DFT results

| crystal | case | functional | remark | result |
|---|---|---|---|---|
| polar o-phase of ZrO<sub>2</sub> (Pca2₁) | clamped to the polar phase's (011) plane at +3% biaxial strain, in its own lowest orientation | HSE06 on r²SCAN+rVV10 geometries | not checked against measurements | energy relative to the polar orthorhombic Pca2_1 film 0.0 meV per formula unit |
| reaction Ir(hfac)(CO)2(g) + 15/4 O2(g) → Ir(s) + 5/2 CF2O(g) + 9/2 CO2(g) + HF(g) | hfac: hexafluoroacetylacetonate | r²SCAN+rVV10//rev-vdW-DF2 | this method missed its lab check, putting depositions too far uphill | electronic energy change of the reaction, ΔE -16.19 eV; ΔG at 200 °C with each gas at 1 bar -18.48 eV; ΔG at 300 °C with each gas at 1 bar -18.94 eV; ΔG at 400 °C with each gas at 1 bar -19.41 eV |
| the reaction N2O* → NO* + N* on Ru(0001) precovered with 9.8 CO per nm² | 1.02 nm² cell | harmonic transition-state theory on r²SCAN+rVV10//rev-vdW-DF2 | the same calculation in rev-vdW-DF2 missed its lab check on clean surfaces' barriers; the barrier may be too high, as the path starts above the reactants' lowest state | log10(k<sub>f</sub>/s⁻¹) at 200 °C 9.8; log10(k<sub>f</sub>/s⁻¹) at 300 °C 10.1; log10(k<sub>f</sub>/s⁻¹) at 400 °C 10.4; log₁₀(k_−1/s⁻¹), reverse step, per site with θ = 1 for each reacting adsorbate, T = 300 °C -4.6; base-10 logarithm of the reaction probability per incident gas molecule at 300 °C, if not blocked by the layer 0.0 |
| gas-phase oxidative addition Ir(hfac)(CO) + HI → IrH(hfac)I(CO) | hfac: hexafluoroacetylacetonate | r²SCAN-D4//ωB97X-D3(BJ) | the same calculation in ωB97M-V missed its lab check on transition metals' reaction enthalpies | ΔH of reaction at 298 K -240.4 kJ mol⁻¹ |
| Si<sub>3</sub>H<sub>8</sub>* dissociation into SiH<sub>3</sub>SiHSiH<sub>3</sub>* and H* on Si-terminated NbSi<sub>2</sub>(10-12) with 6.5 preadsorbed Br atoms per nm² | 1.53 nm² cell | optB88-vdW//rev-vdW-DF2 | the same calculation in rev-vdW-DF2 missed its lab check on clean surfaces' barriers; the surface itself rearranges; an adsorbed state may be short-lived; the layer rearranges into a higher form than its reference, and a lower one may exist; the barrier may be far too high, as the top wasn't joined to the reactant; getting through the layer probably has a higher barrier; no saddle, as the path falls straight to the products | maximum energy along the proposed reaction path, relative to the adsorbed reactant 1.29 eV |
| clean (10-10)-oriented AlN surface | surface N atom (bonded to 3 Al, and to Cl of the adsorbate; level with the adsorbate-free surface's top heavy atom) beside reacted Cl2 (split into Cl (on Al) and Cl (on N)), coverage 1.08 per nm² | r²SCAN+rVV10 | other products may be lower | shortest N-Al bond distance 1.92 Å; longest N–Al bond 1.97 Å; N(surface)-Cl(adsorbate) bond distance 1.78 Å |
| decomposition of HCN* to CN* + H* on the Al/Co termination of CoAl(110) in the presence of preadsorbed aluminum (14.3 atoms/nm²) | 0.91 nm² cell | harmonic transition-state theory on RPBE//rev-vdW-DF2 | - | log10(k<sub>f</sub>/s⁻¹) at 200 °C 1.6; log10(k<sub>f</sub>/s⁻¹) at 300 °C 3.8; log10(k<sub>f</sub>/s⁻¹) at 400 °C 5.3; log₁₀(k_−1/s⁻¹), reverse step, per site with θ = 1 for each reacting adsorbate, T = 300 °C -2.4; log10 of the fraction of gas-phase collisions with the surface that lead to reaction at 300 °C -5.1 |
| hexagonal ZnO (P63mc) with Ti substituting for 6.25% of the Zn atoms (2.6×10²¹ cm⁻³) | periodic array of neutral dopants, at the undoped r2SCAN lattice, site symmetry m, no spin-orbit coupling | TASK on r²SCAN geometries | not checked against measurements; another form is close in energy, and other methods may prefer it | dopant scattering strength for electrons 1.05 eV from the band edge at scattering vector 0.60 Å⁻¹, as rms matrix element times cell volume 24 eV Å³ |
| Cl-doped 2H-WS<sub>2</sub> (P63/mmc) with 1.56% of S sites substituted (5.7×10²⁰ cm⁻³) | bulk layered crystal, periodic array of neutral dopants, at the undoped r2SCAN+rVV10 lattice, site symmetry m, no spin-orbit coupling | TASK on r²SCAN+rVV10 geometries | not checked against measurements; another form is close in energy, and other methods may prefer it | Cl character at the bottom of the conduction band 1.7 %; spin splitting at the bottom of the conduction band (E<sub>minority</sub> − E<sub>majority</sub>) -0.001 eV |
| As<sub>2</sub>Se<sub>3</sub> with an amorphous structure | reaction As-As + HCl → As-Cl + H-As of one molecule with one As-As bond, at one 2.53 Å bond picked for a low product, with the attacked As bonded to 2 Se and 1 As, and the leaving As to 1 Se and 2 As at angles of 85° and 95° to the bond | rev-vdW-DF2 on r²SCAN+rVV10 geometries | not checked against measurements; a learned potential made the glass | E(pre-reaction complex) − E(empty glass) − E(free molecule) 0.01 eV |
| a free-standing (010) film of 6 cation layers cut from polar orthorhombic (Pca21) Hf0.5Zr0.5O2 | polar axis c, Hf and Zr in alternate planes, 2×1 cell, bare, doped with 1 Si for Hf per 53 Å² cell, dopants in the middle layers | r²SCAN+rVV10 | not checked against measurements | Si substitution energy referenced to α-cristobalite (taken up) and monoclinic HfO<sub>2</sub> (given off) 0.780 eV per Si; unsigned change in vacuum-level step relative to the undoped film 0.18 eV |
| Ni atom inserted into amorphous Ta<sub>2</sub>O<sub>5</sub> | charge +2, mean over cells | PBEsol on r²SCAN geometries | not checked against measurements; a learned potential made the glass | barrier to diffuse 10 Å from its lowest-energy site 1.43 eV |